Simulation summary

At the DFT-r2SCAN level, Sc2Cu3CsS5 (space group Cmcm, orthorhombic) shows a conduction-band effective mass of 1.50 m_0.

According to r²SCAN+rVV10, Bi2RhMg6 (space group Immm, orthorhombic) has a 4d orbital population per Rh atom (occupied states) of 9.2, a mean energy of the filled rhodium 4d states measured from the Fermi level of -1.93 eV, a 6s orbital population per Bi atom (occupied states) of 1.9, a mean energy of the filled bismuth 6s states measured from the Fermi level of -11.23 eV, a 6p orbital population per Bi atom (occupied states) of 4.8 and a mean energy of the filled bismuth 6p states measured from the Fermi level of -2.71 eV.

According to r²SCAN+rVV10, C4H5CdN3O6 (space group P21/c, monoclinic) has a density-of-states mass md* for holes of 9.2 m_0, a Nv at 300 K of 7e+20 per cm³ and a splitting of the top two valence bands of 0.00 eV.

According to r²SCAN+U shifted to the HSE06 gap, MnBa3Sb2O9 (space group C2/c, monoclinic) has a long-wavelength limit of the optical refractive index n∞ of 1.96, an ion-clamped dielectric constant of 3.84, a 589 nm refractive index of 2.00, a static electronic birefringence of 0.013, a birefringence Δn at 589 nm of 0.015 and an Abbe number of 30.